Q: What does PET-OMAD-S+D3(BJ) (machine-learned potential) give for SrZrAs2O8 [C2/m] (at 4 GPa)?
A: The atomic volume is 13 Å³ per atom.

Q: What does PBEsol give for Ca2Cs2AsSb [P4mm]?
A: The ε∞ (isotropic average) is 6.377, the long-wavelength refractive index n∞ averaged over polarisation directions is 2.525 and the signed birefringence (nε − nω) is -0.072.

Task: estimate the MS1 result for Mg2C3 [C2/m].
Answer: atomic volume 11 Å³ per atom

Q: What does r²SCAN give for ZrNbZn6 [P4/mmm]?
A: The ρab (phonon-limited, 300 K) is 26.75 uOhm cm, the e-ph resistivity at 300 K (I ∥ c) is 32.37 uOhm cm, the electron-phonon mass enhancement parameter λ is 0.391 and the electron mean free path at 300 K is 6.314 nm.

Task: estimate the r²SCAN+rVV10 result for AgCuZn2 [Pmm2].
Answer: computed electronic band gap 0.0 eV

Task: estimate the PBEsol result for NaBO2 [I-42d] (remark: without LO-TO splitting).
Answer: highest Γ-point phonon frequency 966 1/cm

Task: estimate the r²SCAN result for HgSn2Pb2S5 [Cm] ((010) in-plane biaxial strain of +0.75%).
Answer: atomic volume 26 Å³ per atom

Task: estimate the PBEsol result for Mo3TiC2Sn2 [P3m1] (on the lattice of Nb3TiC2Sn2).
Answer: electron-phonon resistivity at 300 K 37 uOhm cm

Task: estimate the HSE06 result for ordered Cd0.2Zn0.8Se [R3m] ((0001) in-plane biaxial strain of -0.75%).
Answer: out-of-plane strain normal to (0001) 0.490 %

Q: What does PET-OMat-S (machine-learned potential) give for In2Co [I4/mcm] (remark: without LO-TO splitting)?
A: The highest Γ-point phonon frequency is 217 1/cm.

Task: estimate the HSE06 result for TlRbS5 [Cm].
Answer: computed min. direct gap 2.722 eV

Q: What does PBEsol give for CaZn7O8 [P3m1] (+0.75% biaxial strain in the (10-10) plane)?
A: The computed electronic band gap is 1.0 eV.

Q: What does rSCAN give for Ti2PtAuIn2 [P-6m2]?
A: The atomic volume is 18 Å³ per atom.

Task: estimate the HISS result for Al5P3AsSb [R3m].
Answer: atomic volume 22 Å³ per atom

Task: estimate the PBEsol result for Ba3P2O8 [R-3m] (+2.25% shear strain between [1-100] and [11-20]).
Answer: total energy per atom referenced to zero strain 0.737 meV atom⁻¹ and σ_shear 0.730 GPa

Q: What does SevenNet-l3i5 (machine-learned potential) give for ordered Si1.5Ge1.5N4 [R-3m]?
A: The heat of formation is -0.5 eV atom⁻¹.